First-principles data

With PBE0-D3(BJ)//ωB97X-D3(BJ), we obtain for the gas-phase electron-impact dissociative ionization e + FeF(CO)3 → FeF(CO)2⁺ + CO + 2e (remark: not checked against measurements; a ground state's spin is unsure) a thermochemical threshold Eth(0 K) of 8.56 eV.
With PBE0-D3(BJ)//ωB97X-D3(BJ), we obtain for the gas-phase dissociative ionization e⁻ + InMeF2 → InMeF⁺ + F + 2 e⁻ (remark: not checked against measurements) a thermochemical threshold Eth(0 K) of 11.79 eV.
Calculations on the gas-phase dissociative electron attachment e⁻ + TiCl3(acac) → TiCl3 + acac⁻ (acac: acetylacetonato) with ωB97M-V//ωB97X-D3(BJ) (remark: not checked against measurements) yield a thermochemical threshold Eth(0 K) of 0.87 eV.
With ωB97M-V//ωB97X-D3(BJ), we obtain for the gas-phase dissociative ionization e⁻ + TaF5(NHMe2) → TaF4(NHMe2)⁺ + F + 2 e⁻ (remark: not checked against measurements) a thermochemical threshold Eth(0 K) of 12.55 eV.
With r²SCAN-D4//ωB97X-D3(BJ), we obtain for the gas-phase dissociative electron attachment e⁻ + GaH2(SMe) → GaH(SMe)⁻ + H (remark: not checked against measurements) a thermochemical threshold Eth(0 K) of 1.63 eV.
With PBE0-D3(BJ)//ωB97X-D3(BJ), we obtain for the gas-phase dissociative ionization e⁻ + ZnH(tBu) → Zn(tBu) + H⁺ + 2 e⁻ (remark: not checked against measurements) a thermochemical threshold Eth(0 K) of 16.65 eV.
With ωB97M-V//ωB97X-D3(BJ), we obtain for the gas-phase electron-impact dissociative ionization e + TiCl(OH)3 → TiCl(OH)2⁺ + OH + 2e (remark: not checked against measurements) a thermochemical threshold Eth(0 K) of 12.37 eV.
With PBE0-D3(BJ)//ωB97X-D3(BJ), we obtain for the gas-phase dissociative ionization e⁻ + Co(NH2)(chd) → Co(NH2) + chd⁺ + 2 e⁻ (chd: 1,3-cyclohexadiene) (remark: not checked against measurements; a ground state's spin is unsure) a thermochemical threshold Eth(0 K) of 9.72 eV.
Calculations on the gas-phase ion-pair formation e⁻ + SiMe2Br → SiMe2⁺ + Br⁻ + e⁻ with r²SCAN-D4//ωB97X-D3(BJ) (remark: not checked against measurements) yield a thermochemical threshold Eth(0 K) of 7.61 eV.
Calculations on the gas-phase dissociative electron attachment e⁻ + ZnHBr → ZnBr⁻ + H with PBE0-D3(BJ)//ωB97X-D3(BJ) (remark: not checked against measurements) yield a thermochemical threshold Eth(0 K) of 1.04 eV.
With ωB97M-V//ωB97X-D3(BJ), we obtain for the CH3⁻ + O dissociation channel of electron attachment to an isolated OCH3 molecule (parent molecule: methoxy radical) (remark: not checked against measurements) a thermochemical threshold Eth(0 K) of 3.88 eV.
Calculations on the gas-phase dissociative ionization e⁻ + HfCp(OH)2 → Hf(OH)2⁺ + Cp + 2 e⁻ with r²SCAN-D4//ωB97X-D3(BJ) (remark: not checked against measurements) yield a thermochemical threshold Eth(0 K) of 10.68 eV.
Calculations on the gas-phase ion-pair formation e⁻ + GeMe(NH2)2 → GeMe(NH2)⁺ + NH2⁻ + e⁻ with CCSD(T)//ωB97X-D3(BJ) (remark: not checked against measurements) yield a thermochemical threshold Eth(0 K) of 9.38 eV.
Calculations on the electron-impact fragmentation of RuCl3Br gas into the cation RuCl3⁺ and the atomic anion Br⁻ with ωB97M-V//ωB97X-D3(BJ) (remark: not checked against measurements; a ground state's spin is unsure) yield a thermochemical threshold Eth(0 K) of 8.29 eV.
With CCSD(T)//ωB97X-D3(BJ), we obtain for the reaction CClI2(g) + e⁻ → CClI(g) + I⁻(g) (remark: not checked against measurements) a thermochemical threshold Eth(0 K) of -1.25 eV.
With ωB97M-V//ωB97X-D3(BJ), we obtain for the AlCl(NCO)⁻ + Cl dissociation channel of electron attachment to an isolated AlCl2(NCO) molecule (remark: not checked against measurements) a thermochemical threshold Eth(0 K) of 2.66 eV.
With B2GP-PLYP-D3(BJ)//ωB97X-D3(BJ), we obtain for the gas-phase dissociative electron attachment e⁻ + SiHMe(OEt) → SiMe(OEt) + H⁻ (remark: not checked against measurements) a thermochemical threshold Eth(0 K) of 1.75 eV.
Calculations on the gas-phase dissociative ionization e⁻ + ZrCl2(OMe) → ZrCl2⁺ + OCH3 + 2 e⁻ with B2GP-PLYP-D3(BJ)//ωB97X-D3(BJ) (remark: not checked against measurements) yield a thermochemical threshold Eth(0 K) of 12.59 eV.
Calculations on the gas-phase dissociative electron attachment e⁻ + Ir(acac)(C4H6) → Ir(acac)⁻ + 1,3-C4H6 (acac: acetylacetonato, ligand: butadiene) with ωB97M-V//ωB97X-D3(BJ) (remark: not checked against measurements; a ground state's spin is unsure) yield a thermochemical threshold Eth(0 K) of 3.37 eV.
Calculations on the MoF4(NH2)⁻ + F dissociation channel of electron attachment to an isolated MoF5(NH2) molecule with ωB97M-V//ωB97X-D3(BJ) (remark: not checked against measurements) yield a thermochemical threshold Eth(0 K) of 0.45 eV.
With ωB97M-V//ωB97X-D3(BJ), we obtain for the gas-phase ion-pair formation e⁻ + Si(iBu)F2 → Si(iBu)F⁺ + F⁻ + e⁻ (remark: not checked against measurements) a thermochemical threshold Eth(0 K) of 9.89 eV.
With ωB97M-V//ωB97X-D3(BJ), we obtain for the reaction SiOF(OH)(g) + e⁻ → SiOF(g) + OH⁺(g) + 2e⁻ (remark: not checked against measurements) a thermochemical threshold Eth(0 K) of 18.29 eV.
With ωB97M-V//ωB97X-D3(BJ), we obtain for the gas-phase ion-pair formation e⁻ + Ge(OH)(hfac) → Ge(OH)⁺ + hfac⁻ + e⁻ (hfac: hexafluoroacetylacetonato) (remark: not checked against measurements) a thermochemical threshold Eth(0 K) of 6.98 eV.
Calculations on the gas-phase dissociative ionization e⁻ + Hacac → acac + H⁺ + 2 e⁻ (parent molecule: acetylacetone (enol), acac: the neutral radical of the acetylacetonato ligand) with B2GP-PLYP-D3(BJ)//ωB97X-D3(BJ) (remark: this method's mean absolute error is over its lab check's limit) yield a thermochemical threshold Eth(0 K) of 17.63 eV.
Calculations on the appearance of Cl⁺ from gaseous ScCl3(NH3) under electron impact (co-products: ScCl2(NH3) + 2 e⁻) with B2GP-PLYP-D3(BJ)//ωB97X-D3(BJ) (remark: not checked against measurements) yield a thermochemical threshold Eth(0 K) of 18.27 eV.
With B2GP-PLYP-D3(BJ)//ωB97X-D3(BJ), we obtain for the gas-phase electron-impact dissociative ionization e + SiF(OH) → SiF⁺ + OH + 2e (remark: not checked against measurements) a thermochemical threshold Eth(0 K) of 12.79 eV.
With ωB97M-V//ωB97X-D3(BJ), we obtain for the gas-phase ion-pair formation e⁻ + CHClBr2 → CHClBr⁺ + Br⁻ + e⁻ (remark: not checked against measurements) a thermochemical threshold Eth(0 K) of 7.35 eV.
Calculations on the gas-phase dissociative ionization e⁻ + SnEt3Cl → SnEt3⁺ + Cl + 2 e⁻ with ωB97M-V//ωB97X-D3(BJ) (remark: not checked against measurements) yield a thermochemical threshold Eth(0 K) of 10.42 eV.
With CCSD(T)//ωB97X-D3(BJ), we obtain for the gas-phase dissociative electron attachment e⁻ + GaMe2Cl → GaMeCl + CH3⁻ (remark: not checked against measurements) a thermochemical threshold Eth(0 K) of 3.18 eV.
Calculations on the gas-phase dissociative ionization e⁻ + Et2O → CH3CH2OCH2CH2 + H⁺ + 2 e⁻ (parent molecule: diethyl ether) with PBE0-D3(BJ)//ωB97X-D3(BJ) yield a thermochemical threshold Eth(0 K) of 17.81 eV.
Calculations on the gas-phase dissociative electron attachment e⁻ + PhCN → C7H4N (SMILES N#Cc1[c]cccc1) + H⁻ (parent molecule: benzonitrile) with B2GP-PLYP-D3(BJ)//ωB97X-D3(BJ) (remark: not checked against measurements) yield a thermochemical threshold Eth(0 K) of 4.33 eV.
With B2GP-PLYP-D3(BJ)//ωB97X-D3(BJ), we obtain for the gas-phase ion-pair formation e⁻ + Ga(allyl)Me → Ga(allyl)⁺ + CH3⁻ + e⁻ (remark: not checked against measurements) a thermochemical threshold Eth(0 K) of 8.45 eV.